Calculated properties

In4Al2P3Sb2As (R3) by r²SCAN => excess enthalpy over a mechanical mixture of R3 In4Al2P3As3 and R3 In4Al2P3Sb3 7.972 meV per atom
In4Al2P3SbAs2 (R3) by PBEsol => excess enthalpy over a mechanical mixture of R3 In4Al2P3As3 and R3 In4Al2P3Sb3 4.958 meV per atom